We ran DFT (r2SCAN) on Rb$_4$MgNi$_3$F$_{12}$ in Cmmm and found that its magnetization M is 0.10 Bohr magnetons per atom.